Task: estimate the LAK ΔSCF on r2SCAN geometries result for an In atom (with a share of the trapped electrons; neighbours O at 2.18, 2.21 and 2.24 Å; nearest metal Ga at 2.66 Å; 1.88 Å from the defect) at an O vacancy holding one H (charge -1; as H on metal; the missing O was bonded to 1 In, 1 Ga and 1 Zn; nearest metals Ga at 1.6 Å, In at 1.9 Å, Zn at 1.9 Å, Ga at 3.2 Å and In at 3.5 Å) in melt-quenched amorphous InGaZnO4 (quench rate 3 K/ps) (remark: not checked against measurements; a learned potential made the glass; metals trap two of the electrons, and in HSE06 such forms are almost never as stable as charge +1; includes a lasting rearrangement of the glass; without the cell's charged background, about 0.2 eV higher per unit of positive charge).
Answer: ΔE_B(In 3d) with respect to the pristine-film In average -0.20 eV

Q: What does LAK ΔSCF on r2SCAN geometries give for an In atom (neighbours O at 2.01, 2.04, 2.18, 2.28 and 2.31 Å; nearest metal Zn at 3.06 Å; 2.42 Å from the defect) at an O vacancy (charge +2; the missing O was bonded to 3 In and 1 Zn; nearest metals Zn at 2.1 Å, In at 2.4 Å, In at 2.5 Å, In at 2.6 Å and In at 3.1 Å) in amorphous In-Zn oxide (In:Zn = 5:1) (remark: not checked against measurements; a learned potential made the glass; without the cell's charged background, about 0.2 eV higher per unit of positive charge)?
A: The ΔE_B(In 3d) with respect to the pristine-film In average is 0.22 eV.

Task: estimate the HSE06 ΔSCF on r2SCAN geometries result for an In atom (with a share of the trapped electrons; neighbours O at 2.02, 2.06, 2.13 and 2.14 Å; nearest metal In at 3.05 Å; 3.73 Å from the defect) at an O vacancy (charge 0; the missing O was bonded to 3 In and 1 Zn; nearest metals In at 1.6 Å, Zn at 1.8 Å, In at 2.0 Å, In at 2.9 Å and In at 3.7 Å) in amorphous In-Zn oxide (In:Zn = 2:1) (remark: not checked against measurements; a learned potential made the glass; includes a lasting rearrangement of the glass).
Answer: ΔE_B(In 3d) with respect to the pristine-film In average 0.27 eV